Calculated properties

Formula  Symmetry  System  Theory  Remark  Result
BiSb2GaTe6  Cm  neutral Va_Sb (site 2 of 2), 30-atom supercell, referenced to the pure elements  r2SCAN+rVV10  doubtful: it includes the strain energy of another functional's geometry  formation energy E_f 1.81 eV
Mo3W2Ta4(10-10) slab  P-3m1  15.6 Å slab  GAM  doubtful: it includes the strain energy of another functional's geometry  γ_surf 3.90 J/m²
VHf4C5(0 0 1) slab  I4/mmm  11.2 Å slab  rev-vdW-DF2  doubtful: it includes the strain energy of another functional's geometry  γ_surf 2.18 J/m²
ordered K0.2Na0.8I  Immm  Cs_K, 1 of 5 replaced  DFT-r2SCAN  -  substitution energy 0.30 eV
CuBa2O3  Immm  Sn_Cu, 1 of 5 replaced  DFT-PBEsol  -  lattice constant a 3.716 Å; length of lattice vector b 4.285 Å; unit-cell parameter c 12.94 Å; mean dopant–neighbour distance over the 4 closest atoms 2.031 Å; atomic volume change ΔΩ/Ω0 3.757 %
CrW(0 0 1) slab  Imma  12.8 Å slab  DFT (LDA)  -  theoretical band gap 0.00 eV
Ga4Zn3PtCa2  P-4m2  -  DFT-r2SCAN  -  lattice constant a 4.185 Å; unit-cell parameter c 10.71 Å
Te2Se  R3m  Sb substituting for Se, 1 in 16  PET-OMat-S+D3(BJ) (machine-learned potential)  -  substitution energy 0.50 eV